DFT results

Task: estimate the HSE06-D3//r2SCAN+rVV10 result for pyrrole adsorbed on dried amorphous SiO2, with strained, exposed Si and 1.4 free OH per nm² (intact molecule, surface coverage 0.69 nm^-2) (remark: the same calculation in r2SCAN+rVV10 missed its lab check; one small patch, and a learned potential made the glass; the surface is metastable, as it has a lower form).
Answer: adsorption energy, defined as E(adsorbate/surface) − E(surface) − E(free adsorbate) -0.88 eV